DFT results

formula	case	theory	remark	In 1s binding energy shift in the initial-state approximation, relative to the In mean in the pristine film [eV]	initial-state In 1s core-level shift (CLS) from the same atom's binding energy in the pristine structure [eV]
a-InGaZnO4 (low density, 4.75 g/cc)	In atom (neighbours O at 2.02, 2.06, 2.07 and 2.11 Å; nearest metal Ga at 3.13 Å; 2.48 Å from the defect) at an O vacancy (charge +2; the missing O was bonded to 1 In and 2 Ga; nearest metals In at 2.5 Å, Ga at 2.6 Å, Ga at 2.8 Å, Zn at 3.3 Å and Zn at 3.3 Å)	r2SCAN	not checked against measurements; a learned potential made the glass; without the cell's charged background, about 0.2 eV higher per unit of positive charge; with the core hole its sign may differ	0.85	0.61